{"formula": "Cl6CrCuRb2", "sg": "P-3m1, trigonal", "case": "120° spin-spiral state", "xc": "DFT (LDA)", "largest spin moment on one atom [μB]": 2.534, "energy relative to the parallel start [meV per Cr atom]": -3.114}
{"formula": "HfCo2Sn", "sg": "P42/mmc", "case": "no spin", "xc": "DFT (r2SCAN)", "remark": "doubtful: it includes the strain energy of another functional's geometry", "energy relative to the ferromagnetic start [meV per Co atom]": 252.9}
{"formula": "C6H6N2O2Te", "sg": "P-1", "case": "at 2 GPa", "xc": "DFT (LDA)", "calculated band gap [eV]": 1.96}
{"formula": "σ-nickel pyrophosphate", "sg": "P2_1/c, monoclinic", "xc": "DFT (r2SCAN)", "remark": "not the ground state; doubtful", "mean electron effective mass [m_e]": 3.34}
{"formula": "Ga2Ge2NY2", "sg": "I4/mmm, tetragonal", "xc": "DFT (r2SCAN)", "volume [Å³/atom]": 18.8}
{"formula": "Cd2Hg2KSb3", "sg": "R-3m, rhombohedral", "case": "constrained to the KCd2Hg2As3 lattice", "xc": "DFT-PBEsol", "density of states within about 0.2 eV of the Fermi level [states/eV per atom]": 0.162}
{"formula": "HgSe3TeZn3", "sg": "P3m1, trigonal", "xc": "Stillinger-Weber (force field)", "bulk modulus [GPa]": 67}
{"formula": "AgPdRhZr", "sg": "Pmmm, orthorhombic", "case": "constrained to the ZrRhPdCu lattice", "xc": "PET-OMat-S (machine-learned potential)", "bulk modulus [GPa]": 233}
{"formula": "Fe6IrV", "sg": "P4/mmm, tetragonal", "xc": "DFT-PBEsol", "remark": "doubtful", "lattice constant a [Å]": 4.024, "lattice constant c [Å]": 5.759, "density [g/cm³]": 10.30, "mean distance to the nearest neighbour [Å]": 2.461}
{"formula": "Cs2H4Mg", "sg": "I4/mmm, tetragonal", "xc": "DFT-PBEsol", "elastic constant C33 [GPa]": 30.57, "elastic constant C44 [GPa]": 7.38, "Poisson's ratio (Hill average)": 0.205, "longitudinal speed of sound in a polycrystal [km/s]": 3.043, "transverse speed of sound in a polycrystal [km/s]": 1.853, "elastic Debye temperature [K]": 229.6}
{"formula": "NbSi2Zr", "sg": "P-6m2, hexagonal", "case": "at 5 GPa", "xc": "PBEsol+DMFT", "largest lasting moment of a d shell in the paramagnet [μB]": 0.118, "largest instantaneous moment of a d shell [μB]": 1.732, "mass enhancement of the quasiparticles": 1.066}
{"formula": "As2AuU", "sg": "P4/nmm, tetragonal", "xc": "HSE12s", "density of states within about 0.2 eV of the Fermi level [states/eV per atom]": 0.327, "spin polarisation near the Fermi level [%]": 36.43, "largest spin moment on one atom [μB]": 1.994}
{"formula": "RhTi2", "sg": "I4/mmm, tetragonal", "case": "at 5 GPa", "xc": "r2SCAN+SOC", "density of states within about 0.2 eV of the Fermi level [states/eV per atom]": 0.400, "mean Fermi velocity [10⁵ m/s]": 4.677}
{"formula": "Ba2BiOPZn2", "sg": "Cm, monoclinic", "xc": "DFT-PBEsol", "volume [Å³/atom]": 23.8}
{"formula": "La2O5Se", "sg": "Aem2, orthorhombic", "xc": "r2SCAN+D3(BJ)", "remark": "doubtful", "hole mass (harmonic mean over directions) [m_e]": 5.641}
{"formula": "Ag12AuSb3", "sg": "Fmm2", "xc": "DFT-PBEsol", "formation energy [eV/atom]": 0.00}